Calculated properties

| crystal | symmetry | system | method | remark | result |
|---|---|---|---|---|---|
| LiMoOsAl | F-43m | In substituting for Al, 1 in 8 | r²SCAN | - | a-axis lattice constant 6.066 Å; average distance from the dopant site to its 8 nearest neighbors 2.672 Å; atomic volume change ΔΩ/Ω_0 1.334 % |
| Ni5Zn2As | I4/mmm | (100) face, slab thickness = 9.0 Å | PBEsol | - | surface formation energy 1.89 J/m^2 |
| UWO4F4 | - | 2D form | HISS | - | calculated electronic band gap 3.00 eV |
| Pb5ZnS5Te | P1 | neutral S vacancy (site 1 of 5), 24-atom simulation cell | HSE06 | - | calculated widest gap in the density of states around E_F 0.926 eV; calculated electronic gap between occupied and empty levels 0.926 eV |
| BaRhBiO6 | P312 | (11-20) face, slab thickness = 10.8 Å | PBEsol | - | avg. NN distance r_NN 1.991 Å; distance between the top and bottom atomic planes of the slab 10.65 Å; shortest interatomic distance 1.708 Å |
| WMo2VTe8 | P-6m2 | neutral Mo interstitial, 36-atom cell | r²SCAN+rVV10 | doubtful: the moment doesn't fit the electron count, so bands are partly filled on this k-mesh | total spin magnetic moment of the cell 0.625 μB; maximum spin magnetic moment on a single atom 0.261 μB |
| Ca4AgCuN2 | Amm2 | - | PBEsol | - | isotropic shear modulus μ (Hill approximation) 32.02 GPa; Hill Young's modulus E_H 80.69 GPa; VRH Poisson's ratio 0.260; longitudinal sound velocity v_l (polycrystalline) 5.024 km/s; transverse sound velocity v_t of the polycrystalline aggregate 2.861 km/s; Debye temperature derived from elastic moduli 354.2 K |
| Ba2Sr7 | P-3m1 | (10-10) face, slab thickness = 11.6 Å | r²SCAN | - | surface formation energy 0.42 J/m^2 |
| CrRu3Al2 | Cmmm | - | MACE-MPA-0 (machine-learned potential) | - | compression modulus 234 GPa |
| AuGa5Te8 | P-42m | - | SG4 | - | C13 24.65 GPa; C33 47.89 GPa; C44 20.65 GPa; VRH Poisson's ratio 0.280 |
| Zr4RhCu3 | R-3m | neutral Cu antisite on the Zr site (8-fold site), 32-atom simulation cell | r²SCAN | - | DOS within ~0.4 eV of E_F 0.802 states/eV per atom |
| MgScTiS4 | Imma | F substituting for S (next to 1 Mg, 1 Sc and 2 Ti), 12.5% F | PBEsol+DMFT | - | largest paramagnetic-state d-shell local moment at long times 1.192 μB; largest instantaneous d-shell magnetic moment 1.739 μB |
| Ca2ZnO3 | Cmc2_1 | - | PBEsol | - | compression modulus 100 GPa |
| Mo2ZnO4 | P-1 | neutral Zn vacancy, 42-atom cell, from the pure elements | PET-OMAD-S (machine-learned potential) | - | defect formation energy 0.13 eV |
| wurtzite indium antimonide | - | Ir at the In position, 5.56% Ir-doped | HSE06 | - | calculated electronic gap between occupied and empty levels 0.000 eV |
| Zn6S5Se | C2 | (100) face, slab thickness = 11.5 Å | HSE06 | - | calculated electronic band gap 3.28 eV |